DFT results

1. HfTe3Se [Ama2]: r2SCAN+SOC volume 31 Å³ per atom